At the DFT (PBEsol) level, willemite-II Si3N4 in I-43d shows an energy relative to the P63/m structure of 83.98 meV/atom.